Computed values

thortveitite-type In2Ge2O7 (C2/m), +4.5% shear strain between [001] and [010] by PBEsol => electron band mass 0.23 mₑ